DFT results

Compound & Space group & System & lab value & Method & Result \\
\hline
rhombohedral Fe$_{2}$VAl & R3m, rhombohedral & - & - & r²SCAN & density 6.95 g/cm³; energy above competing phases 18 meV/atom; cohesive energy 4.64 eV/atom \\
Sr3Cl2F4 & I4/mmm & - & - & r²SCAN & density 4.07 g/cm³; energy above competing phases 2 meV/atom; cohesive energy 5.10 eV/atom \\
Cd2ZnBeTe4 & I-4 & - & - & r²SCAN & density 5.62 g/cm³; energy above competing phases 15 meV/atom; cohesive energy 2.59 eV/atom \\
orthorhombic Y$_{2}$Mn$_{3}$Al$_{9}$ & Cmcm, orthorhombic & - & - & r²SCAN & density 4.08 g/cm³; energy above competing phases 36 meV/atom; cohesive energy 3.97 eV/atom; states at Fermi level 0.32 per eV per atom \\
Rb(HNO3)6(NO3) & R3 & no spin & - & r²SCAN+rVV10 & density 2.11 g/cm³; cohesive energy 3.66 eV/atom \\
cubic FeIr$_{3}$ & Pm$\bar{3}$m, cubic & - & density = 19.3 g/cm³ (chengdeite, X-ray density) & r²SCAN & density 19.05 g/cm³; energy above competing phases 31 meV/atom; cohesive energy 6.59 eV/atom; states at Fermi level 0.93 per eV per atom \\
CaAl2S4 & Pnma & - & - & r²SCAN & density 2.45 g/cm³; energy above competing phases 29 meV/atom; cohesive energy 4.62 eV/atom \\
Sc6Os6Ga16Al & Fm-3m & - & - & r²SCAN & density 8.76 g/cm³; energy above competing phases 59 meV/atom; cohesive energy 4.68 eV/atom; states at Fermi level 0.42 per eV per atom \\
orthorhombic Cd$_{4}$TeSe$_{3}$ & Pmm2, orthorhombic & - & - & r²SCAN+rVV10 & density 5.66 g/cm³; energy above competing phases 8 meV/atom; cohesive energy 2.66 eV/atom \\
trigonal SnV$_{2}$Br$_{6}$ & P$\bar{3}$1c, trigonal & - & - & r²SCAN+rVV10 & density 4.52 g/cm³; energy above competing phases 57 meV/atom; cohesive energy 3.54 eV/atom \\
TiNb3Se2 & C2/m & - & - & r²SCAN & density 7.23 g/cm³; energy above competing phases -6 meV/atom; cohesive energy 5.59 eV/atom; states at Fermi level 0.59 per eV per atom \\
tetragonal Mg$_{3}$ZnSc$_{8}$Se$_{16}$ & P$\bar{4}$m2, tetragonal & - & - & r²SCAN & density 4.24 g/cm³; energy above competing phases 4 meV/atom; cohesive energy 4.61 eV/atom \\
hexagonal Ti$_{5}$GeC$_{2}$N$_{2}$ & P6$_{3}$/mmc, hexagonal & - & - & r²SCAN & density 5.46 g/cm³; energy above competing phases -3 meV/atom; cohesive energy 6.56 eV/atom; states at Fermi level 0.26 per eV per atom \\
Bi2Ru2O7 & Fd-3m & - & - & r²SCAN & density 8.82 g/cm³; energy above competing phases 8 meV/atom; cohesive energy 4.59 eV/atom; states at Fermi level 0.24 per eV per atom \\
GaSbO4 & I41md & - & GaSbO4 (tetragonal, P42/mnm): density = 6.57 g/cm³ & r²SCAN & density 6.58 g/cm³; energy above competing phases -102 meV/atom; cohesive energy 4.59 eV/atom \\
rhombohedral ZrTa$_{2}$SnC$_{2}$ & R$\bar{3}$m, rhombohedral & - & - & GGA-PBEsol & density 11.00 g/cm³; energy above competing phases 53 meV/atom; states at Fermi level 0.46 per eV per atom \\
Ba2YO3 & P4/nmm & - & - & r²SCAN+rVV10 & density 5.03 g/cm³; energy above competing phases 23 meV/atom; cohesive energy 5.94 eV/atom; states at Fermi level 0.19 per eV per atom \\
PrNbO4 & C2/c & - & - & r²SCAN & density 6.03 g/cm³; energy above competing phases -96 meV/atom \\
triclinic SnHPO$_{3}$ & P$\bar{1}$, triclinic & - & - & r²SCAN & density 2.98 g/cm³; energy above competing phases 36 meV/atom; cohesive energy 4.52 eV/atom \\
monoclinic Cs$_{2}$Y$_{10}$Ta$_{2}$O$_{21}$ & P2$_{1}$/m, monoclinic & - & - & r²SCAN+rVV10 & density 6.00 g/cm³; energy above competing phases 74 meV/atom; cohesive energy 7.03 eV/atom \\
tetragonal Ti$_{4}$TaN$_{5}$ & I4/m, tetragonal & - & - & r²SCAN & density 7.55 g/cm³; energy above competing phases 46 meV/atom; cohesive energy 6.84 eV/atom; states at Fermi level 0.40 per eV per atom \\
monoclinic RuSbAs & P2$_{1}$/c, monoclinic & - & RuSbAs (loellingite, Pnnm): density = 8.45 g/cm³ (298 K) & r²SCAN & density 8.62 g/cm³; energy above competing phases 20 meV/atom; cohesive energy 4.25 eV/atom \\
orthorhombic Rb$_{2}$Cu$_{2}$TeS & Pmmn, orthorhombic & - & - & r²SCAN & density 3.68 g/cm³; energy above competing phases 23 meV/atom; cohesive energy 3.18 eV/atom \\
cubic Mn$_{15}$ReN$_{16}$ & Im$\bar{3}$m, cubic & - & - & r²SCAN & density 6.91 g/cm³; energy above competing phases 48 meV/atom; cohesive energy 4.65 eV/atom; states at Fermi level 0.34 per eV per atom \\